Compound & Symmetry & System & Method & Result \\
\hline
CuPd$_3$(0001) slab & P$\bar{3}$m1 & slab: large & r2SCAN & adsorption energy of F by r2SCAN 0.38 eV \\
ScTi3Ni12 & P-6m2 & - & r2SCAN, from the Fermi surface & mean plasma frequency 2.20 eV \\
Ti15Sn4WO40 & P1 & - & r2SCANh & calculated band gap 1.1 eV \\
Hf$_4$Mg$_3$O$_{16}$Zn$_5$ & P2 & - & revTPSS & density 6.91 g/cm³ \\